Computed values

| Formula | System | Functional | Result |
|---|---|---|---|
| product complex of the gas-phase ligand exchange Rh(acac)(cod) + SiCl4 → Rh(cod)Cl + SiCl3OC(CH3)(CHC(CH3)(O)) | singlet; acac: acetylacetonate, cod: 1,5-cyclooctadiene | ωB97X-D3(BJ) | length of the Rh–O bond that is cleaved in the reaction 4.12 Å; Mayer bond order for the rhodium–oxygen bond that undergoes cleavage in the reaction 0.00; length of the Si–Cl bond that is cleaved in the reaction 2.40 Å; Mayer bond order for the silicon–chlorine bond that undergoes cleavage in the reaction 0.58; Rh–Cl separation for the bond created by the reaction 2.40 Å; bond order (Mayer) of the Rh–Cl bond formed on going from reactants to products 0.47 |
| transition state of the gas-phase silylation Rh(acac)(cod) + SiHCl3 → Rh(SiCl3)(cod) + Hacac | singlet path, step 1 of 2; Hacac: acetylacetone (enol), acac: acetylacetonate, cod: 1,5-cyclooctadiene | ωB97X-D3(BJ) | length of the Rh–O bond that is cleaved in the reaction 2.03 Å; Mayer bond order for the rhodium–oxygen bond that undergoes cleavage in the reaction 0.73; length of the H–Si bond that is cleaved in the reaction 1.50 Å; Mayer bond order for the hydrogen–silicon bond that undergoes cleavage in the reaction 0.74; Rh–Si separation for the bond created by the reaction 2.79 Å; bond order (Mayer) of the Rh–Si bond formed on going from reactants to products 0.27 |